DFT results

Task: estimate the r2SCAN shifted to the HSE06 gap result for orthorhombic VAlO4 (Pnc2).
Answer: refractive index at 589 nm (along a) 2.67, refractive index at 589 nm (along b) 2.72 and refractive index at 589 nm (along c) 2.33

Task: estimate the r2SCAN shifted to the HSE06 gap result for β′-MoO3.
Answer: refractive index at 589 nm (perpendicular to the ab plane) 2.41, refractive index at 589 nm (along b) 2.46 and refractive index at 589 nm (along a) 2.66
In the lab, MoO3 (Pnma) shows a refractive index of 2.3.

Q: What does r2SCAN+rVV10 shifted to the HSE06 gap give for orthorhombic Ca3Te2Se (Immm)?
A: The refractive index at 589 nm (along a) is 2.54, the refractive index at 589 nm (along b) is 2.53 and the refractive index at 589 nm (along c) is 2.54.

Q: What does r2SCAN shifted to the HSE06 gap give for alpha-CsSO2F (Pnma)?
A: The refractive index at 589 nm (along a) is 1.54, the refractive index at 589 nm (along b) is 1.63 and the refractive index at 589 nm (along c) is 1.57.

Q: What does r2SCAN+rVV10 shifted to the HSE06 gap give for C9H7Br2NO2 (Cc)?
A: The refractive index at 589 nm (along b) is 1.68, the refractive index at 589 nm (at 41° from a) is 1.87 and the refractive index at 589 nm (at 38° from c) is 1.98.

Q: What does r2SCAN shifted to the HSE06 gap give for trigonal InZnKF6 (P-31c)?
A: The refractive index at 589 nm (across c) is 1.42 and the refractive index at 589 nm (along c) is 1.40.

Q: What does r2SCAN+rVV10 shifted to the HSE06 gap give for C18H10Cd2N4O12 (C2/m)?
A: The refractive index at 589 nm (along a) is 1.83, the refractive index at 589 nm (along b) is 2.44 and the refractive index at 589 nm (perpendicular to the ab plane) is 2.62.

Task: estimate the r2SCAN+rVV10 shifted to the HSE06 gap result for tetragonal Hg2TlLiS4 (I-42m).
Answer: refractive index at 589 nm (across c) 2.83 and refractive index at 589 nm (along c) 2.88

Q: What does r2SCAN+rVV10 shifted to the HSE06 gap give for monoclinic C5H6O2S3Se (P21/c)?
A: The refractive index at 589 nm (along b) is 2.03, the refractive index at 589 nm (at 35° from a) is 2.04 and the refractive index at 589 nm (at 44° from c) is 2.27.

Q: What does r2SCAN shifted to the HSE06 gap give for AcRuTlH6 (P3m1)?
A: The refractive index at 589 nm (across c) is 3.29 and the refractive index at 589 nm (along c) is 3.20.

Q: What does r2SCAN shifted to the HSE06 gap give for trigonal Cr2PbSrO8 (P-3m1)?
A: The refractive index at 589 nm (across c) is 2.17 and the refractive index at 589 nm (along c) is 2.16.

Q: What does r2SCAN+rVV10 shifted to the HSE06 gap give for monoclinic UAc2Rb3S6 (C2/m)?
A: The refractive index at 589 nm (along b) is 1.92, the refractive index at 589 nm (along a) is 1.93 and the refractive index at 589 nm (perpendicular to the ab plane) is 2.03.